crystal  symmetry  system  method  result
AuRhGeS4  Imma  -  DFT-HSE06  atomic volume 18.4 Å³ per atom
Cu2VSeS3  Cm  -  DFT-r2SCAN  density of states N(E) averaged over approximately E_F ± 0.2 eV 0.696 states/eV per atom
Cu2ZnGaTe4  I-4  +0.5% axial strain in the [100] direction  SevenNet-l3i5 (machine-learned potential)  strain energy per atom 0.104 meV per atom; uniaxial normal stress (compression negative) 0.240 GPa
K2TlBr3  Immm  -  vdW-DF2  theoretical bandgap 3.63 eV
CdZn4S2Se3  R3m  -2.4% biaxial strain in the (0001) plane  optPBE-vdW  hole effective mass (harmonic mean over directions) 0.275 m0
Al5BNP3As2  Pm  biaxial ε_∥ = +1%, (100) plane  DFT-PBEsol  strain energy per atom 1.935 meV per atom; mean in-plane stress (negative in compression) 1.777 GPa
TaNbW2  Pmmm  biaxial ε_∥ = +1.5%, (001) plane  PBEsol+DMFT  maximum long-time d-shell magnetic moment in the paramagnetic phase 0.047 μ_B; largest equal-time local magnetic moment of any d shell 1.708 μ_B; ratio of the quasiparticle effective mass to the band mass 1.025
TaW7  Cmmm  -  DFT-r2SCAN  polycrystalline transverse sound velocity 2.804 km/s; Debye temperature Θ_D from the average sound velocity 368.7 K